DFT results

r²SCAN run on MnFeNi14 in P4/mmm finished: site-resolved magnetic moment (Mn) = 3.50 Bohr magnetons, site-resolved magnetic moment (Fe) = 3.15 Bohr magnetons
r²SCAN+U+rVV10 run on LiNi2Br6 in C2/m finished: site-resolved magnetic moment (Ni) = 1.54 Bohr magnetons
r²SCAN run on TlReF6 in R-3m finished: site-resolved magnetic moment (Re) = 0.92 Bohr magnetons, site-resolved magnetic moment (F) = 0.06 Bohr magnetons
r²SCAN+U run on Mn5OF11 in P1 finished: site-resolved magnetic moment (O) = -0.11 Bohr magnetons
r²SCAN run on NbV5Ru6 in Cmmm finished: site-resolved magnetic moment (Nb) = 0.15 Bohr magnetons
r²SCAN+U run on TlCaUCl6 in P-31c finished: site-resolved magnetic moment (U) = 2.72 Bohr magnetons
r²SCAN run on NbCrPt2 in P4/mmm finished: site-resolved magnetic moment (Nb) = -0.63 Bohr magnetons, site-resolved magnetic moment (Cr) = 2.72 Bohr magnetons
r²SCAN+U run on KMo2O2(PO4)(P2O7) in C2/c finished: site-resolved magnetic moment (Mo) = 0.43 Bohr magnetons
r²SCAN run on EuZrSi3O9 in P-6c2 finished: site-resolved magnetic moment (Eu) = 6.82 Bohr magnetons
r²SCAN run on RhPd3 in Pm-3m finished: site-resolved magnetic moment (Rh) = 1.20 Bohr magnetons, site-resolved magnetic moment (Pd) = 0.46 Bohr magnetons
r²SCAN+U run on CuNiCoF6 in C2/c finished: site-resolved magnetic moment (Cu) = -0.77 Bohr magnetons, site-resolved magnetic moment (Ni) = 1.73 Bohr magnetons, site-resolved magnetic moment (Co) = 2.59 Bohr magnetons
r²SCAN run on LiPuBe2H8 in P-3 finished: site-resolved magnetic moment (Pu) = 4.31 Bohr magnetons
r²SCAN run on YCo2Cu in R3m finished: site-resolved magnetic moment (Y) = -0.15 Bohr magnetons
r²SCAN+U+rVV10 run on Tl2VI4Br2 in C2/m finished: site-resolved magnetic moment (V) = 1.23 Bohr magnetons, site-resolved magnetic moment (I) = -0.04 Bohr magnetons, site-resolved magnetic moment (Br) = -0.08 Bohr magnetons
r²SCAN run on K2NaMgF6 in Fm-3m finished: site-resolved magnetic moment (F) = 0.16 Bohr magnetons
r²SCAN+rVV10 run on CsRbEu2Sb2 in P4mm finished: site-resolved magnetic moment (Eu) = 6.92 Bohr magnetons
r²SCAN+U run on Cs3Co2F9 in C2/c finished: site-resolved magnetic moment (Co) = 3.06 Bohr magnetons
r²SCAN run on MnFe5Ge3 in P-31m finished: site-resolved magnetic moment (Ge) = -0.06 Bohr magnetons
r²SCAN+U run on YCu2F6 in C2/m finished: site-resolved magnetic moment (Cu) = 0.42 Bohr magnetons
r²SCAN run on Cr2Ru5Ir in Amm2 finished: site-resolved magnetic moment (Ir) = -0.31 Bohr magnetons
r²SCAN run on Sr3Ru2O7 in Ccce finished: site-resolved magnetic moment (Ru) = 1.12 Bohr magnetons
r²SCAN run on TiVCo2 in P4/mmm finished: site-resolved magnetic moment (Ti) = -0.27 Bohr magnetons, site-resolved magnetic moment (V) = 0.68 Bohr magnetons, site-resolved magnetic moment (Co) = 1.45 Bohr magnetons
r²SCAN run on NaYbAs2O7 in C2 finished: site-resolved magnetic moment (Yb) = 0.95 Bohr magnetons
r²SCAN run on MnAu6Zn12 in R-3 finished: site-resolved magnetic moment (Mn) = 3.87 Bohr magnetons
r²SCAN run on TaNb4S8 in P6_3/mmc finished: site-resolved magnetic moment (Ta) = 0.55 Bohr magnetons
r²SCAN run on RuIrF6 in R-3 finished: site-resolved magnetic moment (Ru) = 0.62 Bohr magnetons
r²SCAN run on Ni3Pt4 in R3 finished: site-resolved magnetic moment (Ni) = 1.01 Bohr magnetons
r²SCAN+U run on Ba2ThPuO6 in C2/m finished: site-resolved magnetic moment (Pu) = 3.58 Bohr magnetons
r²SCAN run on Rb2U3TcO12 in R-3m finished: site-resolved magnetic moment (U) = 0.10 Bohr magnetons, site-resolved magnetic moment (Tc) = 1.58 Bohr magnetons
r²SCAN run on LaScGa in Cmcm finished: site-resolved magnetic moment (La) = 0.24 Bohr magnetons, site-resolved magnetic moment (Sc) = 0.25 Bohr magnetons
r²SCAN+rVV10 run on Rb3Y2NpTe6 in C2/m finished: site-resolved magnetic moment (Np) = 3.85 Bohr magnetons
r²SCAN+rVV10 run on C16H20NiO10 in P-1 finished: site-resolved magnetic moment (Ni) = 1.69 Bohr magnetons